First-principles data

Calculations on Cs3RbW2S8 in P-3m1 with r2SCAN+rVV10 yield a me* of 1.60 m0.
With r2SCAN, we obtain for Na2Cu3Ge4O12 in P-1 a magnetisation μ0M of 0.045 T.
With HSE06, we obtain for Rb2CoNpO6 in I4/mmm a calculated energy band gap of 2.1 eV.
With r2SCAN, we obtain for Sr4HfO6 in R-3c a formation enthalpy of -3.2 eV per atom.